Calculated properties

According to r2SCAN+D3(BJ), VNIF$_3$ (P$\bar{1}$) has a bulk modulus B of 16 GPa.
At the PET-OMAD-S (machine-learned potential) level, HfAlC$_2$ (P4/mmm) shows a bulk modulus B of 212 GPa.
At the GGA-PBEsol level, AgTi$_2$As$_3$ (P$\bar{4}$m2) shows a bulk modulus B of 124 GPa.
At the SevenNet-l3i5 (machine-learned potential) level, ordered MnAlSi$_{0.75}$Ge$_{0.25}$ (I4mm) shows a bulk modulus B of 140 GPa.